| formula | space group | functional | remark | bulk modulus [GPa] |
|---|---|---|---|---|
| GeSe3Sn2 | P3m1, trigonal | MACE-MPA-0 (machine-learned potential) | doubtful | 51 |
| Cd3Te4Zn | R3m, rhombohedral | MACE-MPA-0 (machine-learned potential) | - | 36 |
| Ga2Li2SSe3 | C2, monoclinic | PBEsol | - | 40 |
| In7P2Sb5 | R3m | PBEsol | - | 47 |
| Cd3Hg4Se2Te5 | R3m, rhombohedral | Stillinger-Weber (force field) | - | 45 |
| AsIn5Sb4 | Imm2, orthorhombic | PBEsol | - | 45 |
| Ag2BeGeSe4 | I-4, tetragonal | PET-OMat-S (machine-learned potential) | - | 53 |
| RbK2OCl | P4/mbm | PBEsol | - | 21 |
| Hg2Rh3Sb | P-3m1, trigonal | SevenNet-l3i5 (machine-learned potential) | doubtful: the cell is unstable against strain in DFT | 168 |
| SrYAuSe3 | Cmcm | PET-OMAD-S (machine-learned potential) | - | 50 |
| AgBS2 | C2/m, monoclinic | PET-MAD-S 1.6 (machine-learned potential) | - | 51 |
| GePtSi | Pmn21, orthorhombic | PBEsol | - | 147 |
| Ba3Sb2 | P-3m1, trigonal | rev-vdW-DF2 | - | 27 |
| Al2InN4Sc | Cm, monoclinic | PET-OMat-S (machine-learned potential) | - | 152 |
| Hf2N2S | P63/mmc, hexagonal | PBEsol | - | 184 |
| KTlS5 | Cm | MACE-MPA-0 (machine-learned potential) | - | 7 |
| CaO6Sc2Sn | R3, rhombohedral | r²SCAN | - | 163 |
| NaRa2O6Br | Fm-3m | PBEsol | - | 85 |
| As2Ba | C2/c, monoclinic | HSE06 | - | 40 |
| BaBiNbO6 | P312, trigonal | HSE06 | - | 83 |
| ScSrTe3 | C2/m, monoclinic | PET-OMat-S (machine-learned potential) | - | 28 |
| AlB3GaSb5 | R3m, rhombohedral | PET-OMAD-S (machine-learned potential) | - | 72 |
| GeMo2Si3 | P4/mmm, tetragonal | PET-OMAD-S (machine-learned potential) | - | 195 |
| Ba2NbO6Ti | Fm-3m, cubic | MACE-MPA-0 (machine-learned potential) | - | 156 |